DFT results

PBEsol predicts that GePb4Sn3 [Amm2] has a mean atomic volume of 36 Å3/atom. r²SCAN gives BeCsP [P4/nmm] a mean atomic volume of 25 Å3/atom. r²SCAN gives AuCu4Li5 [Cmmm] (remark: without LO-TO splitting) a maximum zone-center phonon frequency (no LO-TO splitting) of 453 1/cm. HSE06 predicts that MgO3Sb [R-3] (on the lattice of MgBiO3) has a theoretical minimum direct energy gap of 2.810 eV. HSE06 predicts that Ga2InP3 [Cmc21] (-1.2% biaxial strain in the (100) plane) has a theoretical minimum direct energy gap of 1.975 eV. PBEsol predicts that K2La2SSe3 [P3m1] has a low-frequency dielectric constant of 13. r²SCAN+D3(BJ)-ATM gives NaCdClBr2 [P21/m] (remark: without LO-TO splitting) a maximum zone-center phonon frequency (no LO-TO splitting) of 243 1/cm. PBEsol gives InO2Ti4Zn [P-6m2] (remark: without LO-TO splitting) a maximum zone-center phonon frequency (no LO-TO splitting) of 497 1/cm. r²SCAN predicts that FeNi3 [I4/mmm] (on the lattice of FePd3) has an average nearest-neighbor distance of 2.723 Å and an average Ni-site bond length (12 nearest neighbors) of 2.730 Å. PET-OMat-S (machine-learned potential) predicts that AlCuMo3Nb3 [Pmm2] has a lowest optical-branch frequency at the BZ center (negative for an imaginary mode) of 63.15 1/cm. PBEsol predicts that PdNi2Sn4 [R-3m] (at 16 GPa) has a density of states within about 0.2 eV of the Fermi energy of 0.297 states/eV per atom. r²SCAN predicts that Ag4CaS4Sr [C2/m] has a hole conductivity effective mass (directional harmonic mean) of 0.495 mₑ.